When IrCuCdH6 (space group C2) is calculated with HSE06, the theoretical band gap is 1.88 eV.